Simulation summary

Task: estimate the HSE06 on r2SCAN+rVV10 geometries result for layered hexagonal phase of AlN containing beryllium at 25% and silicon at 25% of the cation sites, constrained to stay flat (zero stress, one Al$_{24}$Be$_{12}$Si$_{12}$N$_{48}$ special quasirandom structure (SQS)) (remark: not checked against measurements).
Answer: ΔE$_{VBM}$ with respect to the wurtzite phase (aligned at anion sites) 1.30 eV and conduction band minimum relative to that of the wurtzite phase, anion-aligned -0.51 eV

Task: estimate the HSE06 on r2SCAN+rVV10 geometries result for layered hexagonal phase of AlN containing lithium at 12.5% and silicon at 25% of the cation sites, constrained to stay flat (zero stress, one Al$_{30}$Si$_{12}$Li$_{6}$N$_{48}$ special quasirandom structure (SQS)) (remark: not checked against measurements).
Answer: ΔE$_{VBM}$ with respect to the wurtzite phase (aligned at anion sites) -0.20 eV and conduction band minimum relative to that of the wurtzite phase, anion-aligned -0.18 eV

Task: estimate the HSE06 on r2SCAN+rVV10 geometries result for layered hexagonal phase of GaN containing strontium at 16.7% and germanium at 16.7% of the cation sites, constrained to stay flat (zero stress, one Ga$_{32}$Sr$_{8}$Ge$_{8}$N$_{48}$ special quasirandom structure (SQS)) (remark: not checked against measurements).
Answer: ΔE$_{VBM}$ with respect to the wurtzite phase (aligned at anion sites) -0.05 eV and conduction band minimum relative to that of the wurtzite phase, anion-aligned -0.23 eV

Task: estimate the HSE06 on r2SCAN+rVV10 geometries result for layered hexagonal phase of AlN containing lithium at 4.17% and silicon at 8.33% of the cation sites, constrained to stay flat (zero stress, one Al$_{42}$Si$_{4}$Li$_{2}$N$_{48}$ special quasirandom structure (SQS)) (remark: not checked against measurements).
Answer: ΔE$_{VBM}$ with respect to the wurtzite phase (aligned at anion sites) 0.35 eV and conduction band minimum relative to that of the wurtzite phase, anion-aligned 0.21 eV